We ran PBEsol on r2SCAN+rVV10 geometries on an unsupported MgO(100) film (NaCl structure, Fm-3m, 7 cation layers) (p(3×3), clean surfaces, 1 Zn on Mg sites per 79 Å², dopants in the central layers) (remark: not checked against measurements) and found that its solution energy (taking up wurtzite ZnO and giving off rock-salt MgO) is 0.188 eV per Zn and its magnitude of the doping-induced change in the vacuum-level step is 0.00 eV.